Simulation summary

Formula; Space group; Case; Functional; Remark; Electron affinity [eV]
Ga7N8Sc; Cm; (001) face, top layer Ga2N2, then Ga2N2 and ScGaN2, from the bulk band edges; HSE; -; 2.99
Ruddlesden–Popper FFeO3Sr2; -; (001) face, top layer F, then Sr, from the bulk band edges; r2SCAN+U; -; 1.15
Bi2Cu2O2SeTe; P4mm; (102) face, top layer Cu, then O and Se, from the bulk band edges; r²SCAN; -; 4.17
La3Mn2O14Sb3; R-3m; (11-20) face, top layer a half layer of La2Sb2, then 2 O, from the bulk band edges; HSE; -; 1.80
CuGeS7Y3; P63; (10-10) face, top layer S, then S and Y, from the bulk band edges; HSE; -; 3.43
O3W; P21/c; (001) face, top layer O, then WO2, from the bulk band edges; HSE; -; 5.95
Ba3In2(PO4)4; P21/c; (010) surface, ending in 2 O over O, from the bulk band edges; r²SCAN; -; 2.02
Cu2O8Sr5; I4/mmm; (101) face, top layer a half layer of O, then 2 Sr, from the bulk band edges; HSE; -; 3.80
O7PdS2; P21/c; (001) face, top layer O (out of SO3), then SO2 (out of SO3) and O, from the bulk band edges; HSE; -; 5.44
NaTb(SO4)2·H2O; P3121; (11-20) face, top layer 3 O, then O2H2, from the bulk band edges; r²SCAN; 4f levels left out; 1.55
MgCdTe2; P-4m2; (100) surface, ending in MgTe over CdTe, from the bulk band edges; r2SCAN+rVV10; -; 3.73
Ba3S4Sr; P4/mmm; (001) face, top layer BaS, then BaS and SrS, from the bulk band edges; HSE; -; 1.81
luzonite AlAs4Ga3; P-43m; (100) face, top layer a half layer of Ga, then 2 As, from the bulk band edges; HSE; -; 3.45
AgGaSeTe; Cc; (11-1) face, top layer Ag, then Se, from the bulk band edges; HSE; -; 4.33
Ag2GeO3; P212121; (011) surface, ending in Ag over half a plane of Ag and O, from the bulk band edges; HSE; -; 4.04
LaO7TaY2; Cmcm; (110) face, top layer a half layer of O, then 3 O, from the bulk band edges; r²SCAN; -; 2.97